compound	case	functional	remark	quadrupole coupling C_Q of ¹⁷O [MHz]	field-gradient asymmetry η
amorphous In-Ga-O with In:Ga = 1:5	O atom (bonded to 3 Ga; 2.42 Å from the defect) (the higher in coupling of 2 such) at an O vacancy with two H 4.2 and 7.2 Å away (charge +2; as one H on metal and a hydroxyl; the missing O was bonded to 3 Ga; the metals nearest to the vacant site are Ga at 1.9 Å, Ga at 2.2 Å, Ga at 2.3 Å, Ga at 3.0 Å and Ga at 3.0 Å)	DFT-r2SCAN	such values missed their lab check; a learned potential made the glass	5.73	0.37
amorphous In-Zn-O with In:Zn = 2:1	O atom (bonded to 4 In; to 3 In without the defect; 2.45 Å from the defect) at an O vacancy holding one H (charge +1; as H on metal; the missing O was bonded to 3 In and 1 Zn; nearest metals In at 1.9 Å, In at 2.3 Å, In at 2.3 Å, Zn at 2.7 Å and In at 3.3 Å)	DFT-r2SCAN	such values missed their lab check; a learned potential made the glass	3.44	0.63